Calculated properties

Formula, Symmetry, System, Theory, Remark, Result
the gas-phase silylation Ni(CH2CHCH2)Cp + Si2H6 → Ni(SiH3)Cp + SiH3CH2CHCH2, -, -, ωB97M-V//ωB97X-D3(BJ), not checked against measurements; the saddle lies below the separated products, "ΔH‡ (298 K, singlet path, vs. separated reactants) 46.9 kJ/mol"
α-quartz SiO2, P3221, "Zr on Si's site, net spin 0 μB at charge 0 and 1 μB at charge -1", r2SCAN, the same atoms are lower as another defect, configuration-coordinate difference ΔQ between the q = 0 and q = -1 equilibrium geometries 4.63 amu^½ Å; largest single-atom relaxation between charge states 0 and -1 0.53 Å
Si(111) with every top Si atom bearing a single H, -, "etch step (*Si)GeH(OH)2 + H2O(g) → *SiH + GeH(OH)3(g) (H2O breaking the last Ge-Si back bond), 1.15 nm² cell", transition-state theory on ωB97M-V//r2SCAN+rVV10, r2SCAN+rVV10 missed its lab check on barriers, "log10(rate/s⁻¹) per free site, from the gas at 1 Torr and 25 °C -24.0; log10(rate/s⁻¹) per free site, from the gas at 1 Torr and 250 °C -12.9; log10(rate/s⁻¹) per free site, from the gas at 1 Torr and 600 °C -6.9; log10 of the kinetic constant in s⁻¹ for the adsorbed molecule passing over the barrier at 25 °C -18.8; log10 of the kinetic constant in s⁻¹ for the adsorbed molecule passing over the barrier at 250 °C -5.5; log10 of the kinetic constant in s⁻¹ for the adsorbed molecule passing over the barrier at 600 °C 1.5"
amorphous gallium zinc oxide with an atomic Ga:Zn ratio of 1:5, -, "Ga atom (neighbours O at 1.82, 1.83 and 1.91 Å; nearest metal Zn at 2.52 Å; 4.7 Å from the defect) with the most spin in its sphere at an O vacancy holding one H (charge 0; as H on metal; the missing O was bonded to 1 Ga and 3 Zn; nearest metals Ga at 1.7 Å, Zn at 2.2 Å, Zn at 2.3 Å, Zn at 2.7 Å and Zn at 3.3 Å)", LAK on r2SCAN geometries, a learned potential made the glass; it may ionize in a larger cell; this form is never the stable one in HSE06, s-orbital spin population in the atom's PAW sphere 0.094 electrons; p-electron spin moment of the atom within its PAW sphere 0.109 electrons; atomic d spin population ρd within the PAW radius 0.010 electrons
bare TiN(100), -, "N atom (bonded to 2 C and Hf, and to Ti of the surface; N-C 1.46 Å, N-Hf 2.10 Å, N-surface Ti 2.39 Å) of intact adsorbed Hf(NMe2)4, coverage 0.86 per nm²", r2SCAN ΔSCF on r2SCAN+rVV10 geometries, not checked against measurements; the hole is probably overscreened in this small cell, "binding-energy shift ΔEB of the N 1s level from that of N bound to 2 C and Hf in gaseous Hf[N(CH3)2]4 after addition of the adsorbate-free surface's work function φ -0.71 eV; final-state (screening) part of the N 1s shift (relative to N bonded to 2 C and Hf in gaseous Hf(NMe2)4, after adding the adsorbate-free surface's work function) -1.98 eV"
"ZnEt2 adsorbed on Ir(111), with a quarter layer of O in fcc hollows (2×2)", -, "coverage 0.98 per nm², reacted: split into ZnC2H5 (on Ir) and C2H5 (on Ir), 1 Zn-C bond opened", vdW-DF2, -, shortest C_ads–Ir_surf bond distance 2.20 Å
one copper atom replacing a host atom 2.0 Å beneath the (111) face of ferromagnetic nickel, -, -, r2SCAN+rVV10 on rescaled rev-vdW-DF2 geometries, the same calculation in rev-vdW-DF2 missed its lab check on pure metals, "energy to replace one nickel atom with copper, using solid copper and ferromagnetic solid nickel as reservoirs 0.14 eV; E_segr from a like site at 4.0 Å depth to this site (negative if exothermic) -0.10 eV"
clean W(110) surface, -, "reaction [S]* + Mo(C6H6)2 → [S]Mo(C6H6)* + C6H6 at a full inhibitor layer of butanethiol (bound by BuSH → C4H9* + S* + ½ H2; 2.7 per nm²), 1.48 nm² cell", rev-vdW-DF2//r2SCAN+rVV10, not checked against measurements; an unconfirmed saddle, "ETS − EIS, with the adsorbed state as initial state (IS) 2.47 eV"
α-Al₂O₃, -, "vacant Al site (Va_Al), net spin 1 μB at charge -2 and 0 μB at charge -3", DD-r2SCAN, -, configuration-coordinate difference ΔQ between the q = -2 and q = -3 equilibrium geometries 1.62 amu^½ Å; largest single-atom relaxation between charge states -2 and -3 0.19 Å
the gas-phase dissociative electron attachment e⁻ + Cu(CNMe) → Cu⁻ + CNMe, -, CNMe: methyl isocyanide, ωB97M-V//ωB97X-D3(BJ), not checked against measurements, thermodynamic threshold (T = 0 K) -0.44 eV
substitutional chlorine impurity (Cl_O) in an amorphous oxide of In and Ga in the atomic ratio 1:1, -, "at an O site originally bonded to Ga at 1.84 Å, Ga at 1.84 Å, In at 2.18 Å", HSE06 (relaxed in HSE06), a learned potential made the glass; not checked against measurements; one site in one model, "ΔE for filling V_O with ½Cl₂ (q = 0 → +1, EF = E_CBM, negative if favorable) -1.76 eV; ΔE for filling V_O with ½Cl₂ (q = +2 → +1, EF = E_CBM, negative if favorable) -1.53 eV"
the reaction CH2OH* → CHOH* + H* on Al/Rh-terminated RhAl(110), -, -, harmonic transition-state theory on r2SCAN+rVV10//rev-vdW-DF2, the same calculation in rev-vdW-DF2 missed its lab check on barriers, "decadic logarithm of the forward rate coefficient in s⁻¹ at 200 °C 7.3; decadic logarithm of the forward rate coefficient in s⁻¹ at 300 °C 8.3; decadic logarithm of the forward rate coefficient in s⁻¹ at 400 °C 8.9; log10 of the reverse rate constant in s⁻¹ at 300 °C, per site at unit coverages 7.8"
BaPt₂Ga₂, P2₁/c, "r2SCAN structure, axes b < c < a", r2SCAN + Boltzmann transport with a constant mean free path, not checked against measurements, "three-axis average of the transverse orbital MR at a field-mean free path product of 100 T nm 3.0 %; three-axis average of the transverse orbital MR at a field-mean free path product of 1000 T nm 79 %; longitudinal Lorentz-force magnetoresistance Δρ/ρ0 (three-axis mean, B × mean free path = 100 T nm) 1.4 %; longitudinal Lorentz-force magnetoresistance Δρ/ρ0 (three-axis mean, B × mean free path = 1000 T nm) 27 %"
"TiO₂/SiO₂ superlattice (rutile phase, (110) stacking)", -, "2 and 1 cation planes in turn, stress-free, space group Cmmm, the ideal rutile cell's axes a ≤ b, single domain at 0 K and fixed strain", PBEsol, the same calculation in r2SCAN+rVV10 missed its lab check; functionals give different space groups; undoped rutile TiO2 comes out much too soft, smallest principal value of the zero-frequency dielectric tensor 36.5; middle eigenvalue of the static dielectric tensor 163; maximum static dielectric eigenvalue ε_max 1400
Si₄₀O₄₀N₁₈C₁₀H₁₄ model of amorphous SiOCN with 11 at.% hydrogen, -, "reaction Si-C + H2 → Si-H + H-C of one molecule with one Si-C bond, at one 1.83 Å bond picked as typical, with the attacked Si bonded to 1 O, 1 N and 2 C, and the leaving C to 4 Si at angles of 105°, 107° and 117° to the bond, before the molecule comes", r2SCAN+rVV10, the glass is a bond-switching model, attacked-Si Bader charge 2.99 e; Bader charge of the leaving carbon -2.84 e
"(Ca, Si)-codoped w-Al₀.₇₅Sc₀.₂₅N with Ca on 4.17% and Si on 4.17% of cation sites", -, "stress-free, one quasi-random Al32Sc12Si2Ca2N48 cell", r2SCAN+rVV10, this method missed its lab check, kt² 14.9 %
clean Cu(111) surface, -, "band of the up-and-down vibration of H bonded to three Cu (one mode per cell) at the reacting site after the step aniline → NHPh* + H* (aniline dissociates at a bond to H), 0.9 nm² cell", r2SCAN+rVV10, not checked against measurements; the product may have lower forms, per-cell infrared absorption intensity for light polarized normal to the surface 0.8 km/mol
6-atom zinc nucleus on the clean monoclinic HfO₂(1̄11) surface, -, "lowest form found, unreacted with the surface", PBEsol, the same calculation in r2SCAN+rVV10 missed its lab check, "cluster binding energy per atom vs. separated adatoms on the surface (positive = bound) 0.38 eV; single-atom removal energy, referenced to an isolated adatom on the surface 0.60 eV; formation energy per atom with respect to bulk metal 0.83 eV; average binding energy per atom of the supported cluster, free-atom reference (positive = bound) 0.75 eV; fragmentation energy into adsorbed clusters of 4 and 2 atoms 0.90 eV; fragmentation energy into adsorbed clusters of 3 and 3 atoms 0.69 eV"
gas-phase reaction GaH2(NCO) → GaH + HNCO, -, -, transition-state theory on PBE0-D3(BJ), not checked against measurements, log10 of the high-pressure-limit unimolecular rate constant k∞ in s⁻¹ at 200 °C -12.3; log10 of the high-pressure-limit unimolecular rate constant k∞ in s⁻¹ at 300 °C -7.8; log10 of the high-pressure-limit unimolecular rate constant k∞ in s⁻¹ at 400 °C -4.5
4H-SiC, -, "W dopant on a C site (W_C), 4H polytype, hexagonal (h) C site, neutral, W relaxed off the site, like an interstitial beside a vacancy, averaged over directions", HSE06 (partly with r2SCAN force constants) + T-matrix and Boltzmann transport, "the same calculation in r2SCAN missed its lab check; rough, as it's largely extrapolated to long waves; from a small supercell, whose images affect the defect strongly", κ_lat(300 K) at a defect concentration of 1×10²¹ cm⁻³ 31.3 W/(m·K)
amorphous InGaZnO4 of low density (4.75 g/cm³), -, "O atom (bonded to 1 In, 1 Ga and 1 Zn at 1.84 to 2.05 Å) (the lower in coupling of 2 such), defect-free, quenched sample 5", r2SCAN with semicore states, such values missed their lab check; a learned potential made the glass, nuclear quadrupole coupling constant C_Q of ¹⁷O 4.47 MHz
first transition state for In–O bond cleavage in InF₂(H₂O)-OIn(OH)₂(H₂O) (In₂O₃ cluster model) by HCl in water, -, "3 further explicit waters, etchant at 1 mol/L, its parts already together, a path on which the metal first binds the new group; at this point: In-Cl forms", B3LYP-D4/C-PCM, -, In-O bond distance (bond to the leaving group) 2.110 Å; modulus of the imaginary frequency ωi 63 cm⁻¹; forming In–Cl bond distance 3.331 Å; ∠(incoming group···central atom–leaving group) 64 °
Mg₂Cu₃Si, P6₃/mmc, -, RPBE, not checked against measurements, "resistivity–mean free path product for transport along a, constant-λ approximation 21.4 ×10⁻¹⁶ Ω m²; ρλ along the c axis at constant λ 9.76 ×10⁻¹⁶ Ω m²; orientation-averaged ρ₀λ figure of merit in the constant-mean-free-path approximation 15.3 ×10⁻¹⁶ Ω m²"
amorphous In-Zn oxide (In:Zn = 5:1), -, "Zn atom (bonded to 5 O; 3.80 Å from the defect) at an O vacancy (charge +2; the missing O was bonded to 4 In; nearest metals In at 2.1 Å, In at 2.2 Å, In at 2.4 Å, In at 2.8 Å and In at 3.6 Å)", HSE06 on r2SCAN geometries, such values missed their lab check; a learned potential made the glass, ⁶⁷Zn NQCC (C_Q) 29.7 MHz
gaseous TaEtCl3, -, name: trichloro(ethyl)tantalum, B2GP-PLYP-D3(BJ)//ωB97X-D3(BJ), not checked against measurements; a ground state's spin is unsure, electron affinity (adiabatic) 1.28 eV; anion vertical detachment energy 1.69 eV
Σ5 (310)[001] symmetric tilt grain boundary of Cu3Au-type Al₃Sc with substitutional Ti on Al sites, -, 0.95 solute atoms per nm², r2SCAN + Landauer transport, this method missed its lab check on pure metals' clean boundaries; what a magnetic solute adds depends strongly on the functional; the functionals differ on the solute's moment; may not be converged, "excess specific resistance relative to the clean boundary 0.1 fΩ m²; RA 1.89 fΩ m²; ⟨R⟩, average electron reflection probability 52.2 %; area-normalized Landauer conductance 0.2766 ×10¹⁵ S/m²"
reaction Mo((CH3)3CN)2Cl2* + H* → Mo((CH3)3CN)2Cl* + HCl* on Mo(110), -, -, rev-vdW-DF2, "this method missed its lab check; probably too high; only an estimate, as no saddle converged; the top lies below the separated reactants or products", E_act vs. separately adsorbed reactants 2.31 eV
anti-CdI2-type Ti₂O, P3̄m1, r2SCAN structure, PBEsol, -, "resistivity–mean free path product for transport along a, constant-λ approximation 21.4 ×10⁻¹⁶ Ω m²; ρλ along the c axis at constant λ 10.8 ×10⁻¹⁶ Ω m²; resistivity × mean free path (constant MFP, based on direction-averaged conductivity) 16.1 ×10⁻¹⁶ Ω m²"
YAG (Y₃Al₅O₁₂), Ia3̄d, Cl interstitial (Clᵢ), HSE06, a lower state may be missing; a further charge may be stable; the guest may have taken a host atom's site; this method missed its lab check, q_min (lowest stable charge state) -1 e
interstitial C at the Si-terminated NiSi₂(111) ∥ Ta-terminated WC-prototype TaN(0001) coincidence interface, -, "one solute atom per 0.88 nm², matched at 7:12 surface cells, rotated by 10.9°, TaN strained by -1% and -1%", r2SCAN, "not checked against measurements; an idealized interface, with no sites tried inside the TaN; the host has moments that may be an artifact; the conductor would break within itself first", "E_seg^FS, interstitial solute from bulk NiSi₂ to the NiSi₂ fracture surface (negative = bound) -1.31 eV"
a-In–Ga–Zn–O with cation ratio In:Ga:Zn = 2:1:3, -, "Zn atom (bonded to 4 O at 1.89 to 2.16 Å), defect-free, quenched sample 1", LAK on r2SCAN geometries, such values missed their lab check; a learned potential made the glass, ⁶⁷Zn NQCC (C_Q) 34.3 MHz
charge-compensated Gd/Ce co-doped polar orthorhombic ZrO₂ (Pca2_1) with Gd on 6.25% and Ce on 3.12% of cation sites and vacancies on 1.56% of O sites, -, "stress-free, one quasi-random Zr29Gd2CeO63 cell, uniform polarization reversal with oxygen crossing the cation planes, through Pbcm", HSE06 on r2SCAN+rVV10 geometries, not checked against measurements, switching barrier Eb 157.3 meV per formula unit